Simulation summary

Compound & Symmetry & Case & Theory & Result \\
\hline
6H-zinc selenide & - & - & DFT-r2SCAN & d$_{NN}$(Zn–Se) 2.45 Å \\
CdInPS & R3m & electrons & HSE06 + spin-orbit coupling & thermopower at 900 K for a doping level of 1e+18 cm⁻³ -376 μV K⁻¹; thermopower at 900 K for a doping level of 1e+19 cm⁻³ -191 μV K⁻¹; thermopower at 900 K for a doping level of 1e+20 cm⁻³ -67 μV K⁻¹ \\